Formula & Space group & System & Theory & Result \\
\hline
Nb-Pt compound NbPt7 & Fmmm, no. 69 & - & vdW-DF2 & density of states within about 0.4 eV of the Fermi energy 0.905 states/eV per atom \\
Ni-Ag-In compound Ni2AgIn & P-3m1, no. 164 & Ge incorporated on the In sublattice (Ge_In) (6-fold site), 1 in 9 & GGA-PBEsol & density of states within about 0.4 eV of the Fermi energy 0.831 states/eV per atom \\
Hf-Rh-Ni compound HfRhNi4 & F-43m, no. 216 & Au incorporated on the Rh sublattice (Au_Rh), 1 in 4 & HSE & density of states within about 0.4 eV of the Fermi energy 0.583 states/eV per atom \\
Mg5Rh4Ga2 & P-1 & neutral Ga vacancy, 33-atom cell & HSE & density of states within about 0.4 eV of the Fermi energy 0.241 states/eV per atom \\
platinum telluride (Pt2Te3) & R-3m, no. 166 & Ga incorporated on the Pt sublattice (Ga_Pt) (next to 6 Te), 25% Ga & LDA & density of states within about 0.4 eV of the Fermi energy 0.456 states/eV per atom \\
strontium platinum aluminum silicide (Sr2Pt4Al3Si) & C222, no. 21 & - & r²SCAN & density of states within about 0.4 eV of the Fermi energy 0.477 states/eV per atom \\
LaYPd5Ga2 & P4/mmm & - & r2SCAN+rVV10+SOC & density of states within about 0.4 eV of the Fermi energy 0.474 states/eV per atom \\
nickel aluminum telluride (Ni6AlTe2) & Cm, no. 8 & neutral vacant Te site (Va_Te) (8-fold site), 36-atom cell & LDA & density of states within about 0.4 eV of the Fermi energy 0.926 states/eV per atom \\
V-Mo compound V4Mo3 & R-3m, no. 166 & neutral vacant vanadium site (Va_V) (site 2 of 2), 28-atom cell & GGA-PBEsol & density of states within about 0.4 eV of the Fermi energy 0.997 states/eV per atom \\
La-Ni-In compound La3NiIn5 & P31m, no. 157 & neutral Ni-on-In antisite defect (Ni_In) (9-fold site), 27-atom cell & HISS & density of states within about 0.4 eV of the Fermi energy 0.385 states/eV per atom \\
W3VS7Te & P3m1, no. 156 & neutral vacant S site (Va_S) (site 4 of 7), 36-atom cell & r2SCAN+D3(BJ)-ATM & density of states within about 0.4 eV of the Fermi energy 0.142 states/eV per atom; spin polarization near EF -40.13 %; net spin magnetization integrated over the cell 2.712 Bohr magnetons; maximum atom-resolved spin moment 0.827 Bohr magnetons \\
Ni-Zn-Sn compound Ni2Zn3Sn2 & P6_3/mmc, no. 194 & neutral vacant Ni site (Va_Ni) (8-fold site), 42-atom cell & GGA-PBEsol & density of states within about 0.4 eV of the Fermi energy 0.308 states/eV per atom \\